| Formula | Space group | Functional | Remark | Energy of mixing from Ca and Li in the Fm-3m structure [meV/atom] |
|---|---|---|---|---|
| LiCa | P4/mmm | PBE | doubtful: it includes the strain energy of another functional's geometry | -19.32 |